According to LDA, Mo substituting for V in Ti2VCN2 [I4/mmm] (1 in 5) (remark: doubtful: it includes the strain energy of another functional's geometry) has a substitutional energy of 1.28 eV.
According to r²SCAN, Cu_Ag in Ca2Pd2Ag [C2/m] (site fraction 1/6) has a substitutional energy of 0.20 eV.
According to vdW-DF3-opt2, Re_Pd in MoSi2-type Ti2Pd [I4/mmm] (site fraction 1/9) (remark: doubtful: it includes the strain energy of another functional's geometry) has a substitutional energy of 0.52 eV.
According to r²SCAN, W_Mo (8-fold site) in TaMo4 [I4/mmm] (site fraction 1/20) has a substitutional energy of -0.02 eV.
At the LDA level, P_S in tungsten sulfide selenide (WSeS) [P-6m2] (site fraction 1/8) (remark: doubtful: it includes the strain energy of another functional's geometry) shows a substitutional energy of 1.71 eV.
At the GGA-PBEsol level, Be substituting for Al (site 2 of 4) in Al7P2As5 [I-4m2] (1 in 14) shows a substitutional energy of 1.38 eV.
According to HSE, As substituting for P in Ni5InP [P4/mmm] (1 in 4) has a substitutional energy of 1.01 eV.
According to HSE, Nb_Ti in TiIr3 [P6_3/mmc] (site fraction 1/6) has a substitutional energy of 0.07 eV.
At the LDA level, Sn substituting for In (site 2 of 3) in In3PAs2 [P21] (1 in 12) (remark: doubtful: it includes the strain energy of another functional's geometry) shows a substitutional energy of 0.89 eV.
According to r²SCAN, Te substituting for As (site 1 of 2) in La5As4Sb [Immm] (1 in 12) has a substitutional energy of -0.66 eV.
At the r²SCAN level, In substituting for B in CuBO2 [I-42d] (1 in 10) shows a substitutional energy of 3.16 eV.
At the r²SCAN+rVV10 level, Pt_Ir in Hf2IrAl3 [P6_3/mmc] (site fraction 1/6) (remark: doubtful: it includes the strain energy of another functional's geometry) shows a substitutional energy of -0.21 eV.
According to r²SCAN, Li_Zn in MgSc4ZnO8 [R3m] (site fraction 1/4) has a substitutional energy of 1.55 eV.
At the r²SCAN+rVV10+SOC level, Ga_Sn in BaIn2Ir4Sn4 [I-42m] (site fraction 1/12) (remark: doubtful: it includes the strain energy of another functional's geometry) shows a substitutional energy of 0.34 eV.
According to MACE-MPA-0 (machine-learned potential), Sr_Cs in Cs2AgAuTe2 [P-6m2] (site fraction 1/8) has a substitutional energy of -0.37 eV.
According to GGA-PBEsol, Sn substituting for Nb in LiNbO2 [P63/mmc] (1 in 8) has a substitutional energy of 6.23 eV.
According to GGA-PBEsol, Ir_Rh in CaAgRhH6 [F-43m] (site fraction 1/4) has a substitutional energy of -0.32 eV.
According to PET-OMAD-S (machine-learned potential), La_Ca in Ca2Rh4InGa3 [C222] (site fraction 1/6) has a substitutional energy of -0.62 eV.
According to LDA, Mg_Ag (next to 5 Ag and 7 Al) in Ag4Al5 [C2/m] (site fraction 1/12) (remark: doubtful: it includes the strain energy of another functional's geometry) has a substitutional energy of 0.05 eV.
At the r²SCAN level, Pt_Fe in ZrTiFe2Ir2Al2 [P-4m2] (site fraction 1/8) shows a substitutional energy of -1.06 eV.
At the HSE level, Co substituting for Pt in Ba6PtAs2 [P-1] (1 in 4) shows a substitutional energy of 4.08 eV.
According to r²SCAN, vanadium on the Pt site in L12-ordered Fe3Pt (site fraction 1/8) (remark: doubtful) has a substitutional energy of 1.23 eV.
At the PET-OMAD-S (machine-learned potential) level, Zr_La in LaNi4Si [Cmmm] (site fraction 1/6) shows a substitutional energy of -0.54 eV.
At the r²SCAN+rVV10 level, Li substituting for Cu in Ru2NiCu [P4/mmm] (1 in 9) shows a substitutional energy of 0.03 eV.